compound  space group  case  functional  remark  formation energy [eV]
Zr2WSi2  P4/mbm  neutral W vacancy, 30-atom cell, from the pure elements  MS-B86bl  doubtful: it includes the strain energy of another functional's geometry  2.09
Ti6Al2P  P-62m  neutral Al-on-Ti antisite (14-fold site), 54-atom cell, from the pure elements  DFT (PBEsol)  -  0.25
Nb3Fe7CoAl  P3m1  neutral Co-on-Fe antisite (next to 6 Fe), 36-atom cell, from the pure elements  MACE-MPA-0 (machine-learned potential)  not the ground state  -0.14
Ta₂Fe₃Sn  P6₃/mmc, No. 194  neutral Ta on the Sn site, pure-element reservoirs, 36-atom supercell  DFT (r2SCAN)  -  0.10
Sb₂STe₂  Cm, No. 8  neutral Sb vacancy (site 4 of 4), pure-element reservoirs, 30-atom supercell  optB88-vdW  doubtful: it includes the strain energy of another functional's geometry  1.77
FeOBr  P2/c, No. 13  neutral O vacancy, pure-element reservoirs, 24-atom supercell  hybrid DFT (HSE06)  doubtful: it includes the strain energy of another functional's geometry  3.48
AgAuCl₄  -  neutral Cl vacancy (1-fold site) in a sheet, pure-element reservoirs, 36-atom supercell  hybrid DFT (HSE06)  doubtful: a label or description may not fit the structure that was computed  1.30
tetragonal Na3SbS4  P-421c  neutral H interstitial, 32-atom cell, from the pure elements  DFT (PBEsol)  -  0.78
Pb7SeTe6  I4/mmm  neutral Pb vacancy (site 2 of 4), 28-atom cell, from the pure elements  hybrid DFT (HSE06)  doubtful: it includes the strain energy of another functional's geometry  1.71
CdZn₃S₃Te  Cm, No. 8  neutral interstitial Cd, pure-element reservoirs, 32-atom supercell  DFT (PBEsol)  -  2.35
Ba₃Sn₂BiO₉  P3̄m1, No. 164  neutral Ba vacancy (site 2 of 2), pure-element reservoirs, 30-atom supercell  hybrid DFT (HSE06)  doubtful: it includes the strain energy of another functional's geometry  7.64
Y₃Ru₃Ga₈  C2/m, No. 12  neutral Y vacancy (12-fold site), pure-element reservoirs, 28-atom supercell  r2SCAN+SOC  doubtful: it includes the strain energy of another functional's geometry  4.25
ScSbSe₂Te  P1, No. 1  neutral Sc vacancy (next to 3 Se and 3 Te), pure-element reservoirs, 30-atom supercell  PET-OMat-S (machine-learned potential)  doubtful: it includes the strain energy of another functional's geometry  3.90
SnTeS₄  -  neutral Sn vacancy in a sheet, pure-element reservoirs, 36-atom supercell  DFT (r2SCAN)  -  4.50
Mg₃Ga₁₃  Amm2, No. 38  neutral Mg vacancy (next to 10 Ga and 2 Mg), supercell of 32 atoms, under magnesium-rich conditions  MS-B86bl  doubtful: it includes the strain energy of another functional's geometry  0.52
NbMo₂RuN₄  P3m1, No. 156  neutral Nb vacancy, pure-element reservoirs, 32-atom supercell  optB88-vdW  doubtful: it includes the strain energy of another functional's geometry  2.57